[DFT (PBEsol)] Pt₂Ga₃ (P3̄m1): E_form = -0.61 eV per atom
[SevenNet-0 (machine-learned potential)] AgIn₃ (P3̄m1) (remark: doubtful: it relaxed to a cell whose proportions differ from the given one's by over 8%): E_form = -0.01 eV per atom
[DFT (PBEsol)] WMoC (R3m): E_form = -0.09 eV per atom
[r2SCAN meta-GGA] Hf₂Si (I4/mcm): E_form = -0.79 eV per atom; vs experimental value: formation enthalpy -190 kJ/mol (298 K)
[DFT (PBEsol)] TaMo (P4/nmm): E_form = -0.13 eV per atom
[r2SCAN meta-GGA] ordered Si₀.₅Ge₀.₅ (Imm2): E_form = 0.12 eV per atom
[r2SCAN meta-GGA] NbMoCN (P3m1): E_form = -0.50 eV per atom
[PET-OMAD-S (machine-learned potential)] Cr3Si-type Ti₃Hg: E_form = -0.21 eV per atom
[DFT (PBE)] ScAl2N3 (I-4m2): E_form = -1.44 eV per atom
[DFT (PBEsol)] Zn2SSe (P-6m2): E_form = -0.45 eV per atom
[DFT (PBE)] Sr₂PdO₃ (Immm) (remark: doubtful: it includes the strain energy of another functional's geometry): E_form = -2.04 eV per atom
[PET-OMat-S (machine-learned potential)] HfRuNiSi2 (I-4m2): E_form = -0.72 eV per atom
[DFT (PBEsol)] ScInN2 (P4/mmm), 1 + 1 superlattice: E_form = -0.88 eV per atom
[MACE-MPA-0 (machine-learned potential)] Ba₂BiTaO₆ (R3̄): E_form = -2.70 eV per atom
[DFT (PBE)] NiCu₃ (P6̄m2): E_form = 0.02 eV per atom
[DFT (PBEsol)] BeZnSeTe (P3m1): E_form = -0.52 eV per atom
[PBE+D3(BJ)] LiAuGe (P6₃/mmc): E_form = -0.41 eV per atom
[PET-OMat-S (machine-learned potential)] InAl2P2As (I-4m2): E_form = -0.44 eV per atom
[DFT (PBEsol)] NiRhAl₂ (P4/mmm): E_form = -0.87 eV per atom
[SevenNet-0 (machine-learned potential)] InAuPdGe (P3m1) (remark: doubtful: it relaxed to a cell whose proportions differ from the given one's by over 8%): E_form = -0.27 eV per atom
[DFT (PBEsol)] HfTiCN (P3m1): E_form = -1.23 eV per atom
[PET-OMat-S (machine-learned potential)] NbTiMo2 (Cmmm): E_form = -0.06 eV per atom
[MACE-MPA-0 (machine-learned potential)] NiGa₂ (P3̄m1): E_form = -0.17 eV per atom
[RPBE] SnZnS₂ (P4̄m2): E_form = -0.39 eV per atom
[MACE-MPA-0 (machine-learned potential)] Ta₂VNbC₂ (P3m1): E_form = -0.56 eV per atom
[optB88-vdW] Heusler TiNi₂Al: E_form = -0.64 eV per atom
[r2SCAN meta-GGA] SrAl₂Ge₂ (P3̄m1): E_form = -0.49 eV per atom
[DFT (PBEsol)] K₄HBr₃ (Pm3̄m): E_form = -1.40 eV per atom
[SevenNet-0 (machine-learned potential)] TaCuNiAl (P4mm) (remark: doubtful: it relaxed to a cell whose proportions differ from the given one's by over 8%): E_form = -0.30 eV per atom
[DFT (PBEsol)] Pt2Cu3 (P-3m1): E_form = 0.15 eV per atom
[DFT (PBE)] SrGe₂ (P6/mmm): E_form = -0.42 eV per atom
[r2SCAN meta-GGA] TiWPtCu (P4mm): E_form = -0.18 eV per atom